Calculated properties

| Crystal | Symmetry | measured | Theory | Energy of formation [eV per atom] |
|---|---|---|---|---|
| Ti2O3 | C2/m | Ti2O3 (trigonal, R-3c): formation enthalpy = -1521 kJ/mol, or -3.153 eV/atom (298 K) | r2SCAN+U | -3.1 |
| AcScPuO6 | P-31c | - | r2SCAN+U | -3.3 |
| IrZn2 | P4/mmm | - | r2SCAN meta-GGA | -0.3 |
| La6Mg5Sn | Cmmm | - | r2SCAN meta-GGA | -0.3 |